When a neutral vacancy on the S sublattice in chalcopyrite AIS (I4̄2d, no. 122) is calculated with HSE06+D3, the total magnetic moment change ΔM upon vacancy formation is 0.00 μ_B.